1. amorphous Ga-Zn oxide (Ga:Zn = 5:1), O atom (bonded to 2 Ga and 1 Zn; 3.07 Å from the defect) at an O vacancy with one H 2.1 Å away (charge -1; as H on metal; the missing O was bonded to 3 Ga; the metals nearest to the vacant site are Ga at 1.5 Å, Ga at 1.7 Å, Ga at 2.5 Å, Ga at 3.5 Å and Zn at 3.5 Å): LAK on r²SCAN geometries (remark: such values missed their lab check; a learned potential made the glass; metals trap two of the electrons) quadrupole coupling C_Q of ¹⁷O 4.70 MHz
2. perovskite BaTiO3 with 1 Al for Ti and 1 Nb for Ti in 8 formula units, lowest arrangement found, stress-free, space group Cm, pseudocubic axes a ≤ b ≤ c: DFT-LDA (remark: not checked against measurements) lattice constant a 3.942 Å, lattice constant b 3.948 Å, lattice constant c 3.948 Å, volume per formula unit 61.44 Å³, mean bond angle at the anions that join octahedra 176.5 degrees
3. diamond-cubic germanium in Fd-3m, interstitial manganese atom (Mn_i), at the measured lattice, charge +2, spin 5/2, about Td symmetry, nucleus: Mn with 10 Ge at 2.57 to 2.88 Å, part of the defect and with the most spin: HSE06 hybrid DFT (remark: not checked against measurements) quadrupole coupling eQVzz/h of ⁵⁵Mn 0.00 MHz
4. the aqueous oxidation of the Si-H bond of Si(SiH3)3-H (a cluster model of silicon) by H2O2, 4 further explicit waters, etchant at 1 mol/L, multistep oxidation: ωB97M-V/C-PCM//B3LYP-D4 (remark: this method missed its lab check) Gibbs energy of the reactant complex relative to the separated reactants (25 °C) 38.8 kJ/mol, Gibbs energy of the first transition state relative to the separated reactants (Si-O forms and H transfer, 25 °C) 118.3 kJ/mol, Gibbs energy of the intermediate relative to the separated reactants (adduct, 25 °C) 114.7 kJ/mol, Gibbs energy of the second transition state relative to the separated reactants (H-O forms, Si-H breaks and O-O breaks, 25 °C) 148.5 kJ/mol, Gibbs energy of the product complex relative to the separated reactants (25 °C) -372.2 kJ/mol
5. 4H-SiC (P63mc) with Be on 2.78% of the Si sites (1.3×10²¹ cm⁻³), periodic array of neutral dopants, site beside 4 C (hexagonal), at the undoped r2SCAN lattice, site symmetry 3m, no spin-orbit coupling: LAK on r²SCAN geometries (remark: not checked against measurements; another form is close in energy, and other methods may prefer it) shift on doping of the lowest level into which the conduction band edge splits (minority spin) 0.100 eV, spectral weight of the lowest level into which the conduction band edge splits (minority spin) 84 %, shift on doping of the second-lowest level into which the conduction band edge splits (minority spin) 0.323 eV, spectral weight of the second-lowest level into which the conduction band edge splits (minority spin) 15 %
6. Si dangling bond (backed by two Si and one O) with P in place of the Si near the interface of SiO2 on Si0.75Ge0.25(001) strained to Si, at a depth of 0.8 Å in the Si0.75Ge0.25 from interface 2: HISS (remark: one site in one model; not checked against measurements) passivation reaction energy (negative if exothermic) exchanging atoms with black P and Si (Fermi level at mid-gap of Si0.75Ge0.25) -0.20 eV
7. indium(III) phosphide in F-43m, substitutional Ge on the P site at the In-core 30° Shockley partial, Burgers vector 1/6⟨112⟩, line along ⟨110⟩, glide plane (111), core structure: glide set, with its core atoms paired along the line, one defect per 16.7 Å of line: HSE06 on r²SCAN geometries (remark: the same calculation in r2SCAN missed its lab check in Si; includes the potential of a charged line, which depends on the cell) binding energy to the dislocation (positive if they attract, Fermi level 0.83 eV above the valence band) 0.70 eV, binding energy to the dislocation (positive if they attract, Fermi level 1.33 eV above the valence band) 0.20 eV
8. a-GeS2, reaction Ge-S + H2 → Ge-H + H-S of one molecule with one Ge-S bond, one scissile bond of 2.33 Å selected for a low-lying transition state, with 4 S around the target Ge and 3 Ge around the leaving S, whose other bonds are at 76° and 81° to it: transition-state theory on r²SCAN+rVV10 (remark: not checked against measurements; a learned potential made the glass; a higher saddle may lie on the way; no tunnelling or back reaction) log10 of the prefactor in s⁻¹ (including the zero-point term, 900 °C) 9.6
9. wurtzite ZnO doped with 25% Co on the cation sites, zero external stress, random alloy modelled by one Zn36Co12O48 SQS: r²SCAN+rVV10 (remark: not checked against measurements; an electronic state is unsure) lattice constant a 3.226 Å, lattice constant c 5.194 Å
10. monoclinic ZrO2 in P21/c, C on O's site next to C on O's site, charge -1, spin 1/2, on the O site with 4 Zr at a mean 2.21 Å and the O site with 3 Zr at a mean 2.09 Å, about C1 symmetry, nucleus: Zr with 6 O at 2.03 to 2.51 Å and 1 C at 2.26 Å, 2.26 Å from the atom with the most spin: PBEsol on HSE06 geometries (remark: not checked against measurements; this charge is never the stable one) quadrupole coupling eQVzz/h of ⁹¹Zr 37.2 MHz
11. cubic indium(III) oxide, manganese substituting for indium (MnIn), indium site with C2 site symmetry, charge +2, 2 unpaired electrons, no scattering by free carriers, 1e20 defects per cm³: HSE06 (partly with r²SCAN force constants) + T-matrix and Boltzmann transport (remark: the same calculation in r2SCAN missed its lab check on dopants that give free carriers; the defect's scattering is probably a little low; leaves out scattering by the defect's spin or reorientation) lattice thermal conductivity at 200 K 15.8 W/(m K), lattice thermal conductivity at 400 K 7.87 W/(m K), lattice thermal conductivity at 600 K 5.55 W/(m K)
12. tantalum trialuminide in I4/mmm, vacancy on the aluminum sublattice complexed with an interstitial carbon atom (V_Al–C_i), empty 2b Al site, TiAl3-type (D0_22) structure: r2SCAN meta-GGA (remark: not checked against measurements) formation energy relative to that of C's most stable site (extreme Al-rich limit, where a native defect costs no energy) 0.98 eV, formation energy relative to that of C's most stable site (extreme Ta-rich limit, where a native defect costs no energy) 0.15 eV, formation energy relative to that of C's most stable site (chemical potentials midway between their two extremes) 0.57 eV
13. Zn4SeS3 in P-43m, Bi on S's site, an ordered alloy, with the pure elements as reservoirs: r²SCAN with HSE06 band edges (remark: not checked against measurements) formation energy with Fermi level in mid gap 3.89 eV, most stable charge with Fermi level in mid gap 0.00 e
14. CoSi2 in Fm-3m, H trapped at a vacancy of Si, H next to 1 Si and 2 Co, including the vacancy's formation, H taken from H2 gas, removed Si referred to the pure element: PBEsol on rescaled r²SCAN geometries (remark: not checked against measurements) solution energy (without zero-point energy) 2.44 eV, solution energy (with zero-point energy from r2SCAN) 2.48 eV
15. TiSi in Pnma, P trapped at a vacancy of Ti, P next to 2 Si and 6 Ti, one Si atom moved from its own site to a site of Ti, including the vacancy's formation, P taken from PH3 with release of H2, removed Ti referred to the pure element: RPBE on rescaled r²SCAN geometries (remark: not checked against measurements) solution energy (without zero-point energy) 3.42 eV, solution energy (with zero-point energy from r2SCAN) 3.25 eV
16. single HCl molecule on unsupported monolayer h-BN with a naphthalene-shaped ten-atom nanopore whose 8 edge atoms are singly H-passivated, relaxed defect not equivalent on both faces, the upper face chosen by convention: HSE06-D3(BJ) on r²SCAN+rVV10 geometries (remark: r2SCAN+rVV10 missed its lab check on the few such cases measured; partly strain, at r2SCAN+rVV10's lattice constant) barrier to pass through the sheet from its deepest physisorption well 0.51 eV